When Cu<sub>2</sub>CaSe<sub>2</sub> (P-3m1) is calculated with HSE06, the calculated band gap is 1.83 eV.
When PdTa<sub>2</sub>Si<sub>2</sub> (Immm) (on the lattice of Zr2PdSi2) is calculated with r2SCAN+SOC, the calculated band gap is 0.00 eV.
When Ti<sub>2</sub>HfS<sub>6</sub> (R-3) is calculated with HSE06+D3, the calculated band gap is 1.00 eV.
When Ga<sub>2</sub>Co (P4/mmm) is calculated with HSE06, the calculated band gap is 0.00 eV.